Calculated properties

Crystal & Space group & Method & Remark & net magnetization [μB per atom] \\
\hline
MgKH$_3$ & Pm$\bar{3}$m & rev-vdW-DF2 & - & 0.0 \\
NiRb$_2$P$_2$ & Cmcm & r2SCAN+rVV10 & - & 0.0 \\
BiPb$_3$LiO$_5$ & Cm & HSE & - & 0.0 \\
Ta$_2$O$_{11}$C$_4$ & C2/m & r2SCAN+rVV10 & - & 0.0 \\
Sn$_4$NiLu & Cmmm & r²SCAN & - & 0.0 \\
VCu$_2$NaS$_4$ & P$\bar{4}$2m & r²SCAN & - & 0.0 \\
AuPdSc$_2$ & Fm$\bar{3}$m & r²SCAN & - & 0.0 \\
KSbB$_2$O$_6$ & R$\bar{3}$ & r²SCAN & - & 0.0 \\
MgGe3Te4 & R3m & r²SCAN & - & 0.0 \\
BiRh$_3$Ca$_2$ & R$\bar{3}$m & r²SCAN & - & 0.0 \\
RhLi$_3$B$_2$C$_2$ & R$\bar{3}$m & r²SCAN & the magnetic order is undecided & 0.0 \\
SnPt$_2$Sb & P$\bar{6}$m2 & r²SCAN & - & 0.0 \\